DFT results

compound, symmetry, theory, result
orthorhombic zirconium tungsten nitride (Zr3WN4), "Pmm2, No. 25", HSE, average DOS within approximately ±0.2 eV of the Fermi level 0.285 states/eV per atom
cubic rubidium cesium iridium oxide (Rb2CsIrO6), "Fm-3m, No. 225", DFT-LDA, cell volume per atom 19 Å^3/atom
monoclinic indium bismuth oxide (InBiO2), "C2/m, No. 12", HSE, average DOS within approximately ±0.4 eV of the Fermi level 0.132 states/eV per atom
monoclinic barium strontium hafnium selenide (BaSrHf3Se8), "Cm, No. 8", r²SCAN+D3(BJ), cell volume per atom 29 Å^3/atom